DFT results

DD-PBE0 on r²SCAN+rVV10 cells predicts that amorphous Al2O3 (remark: a learned potential made the glass) has a calculated HOMO–LUMO gap including tail states of 7.41 eV.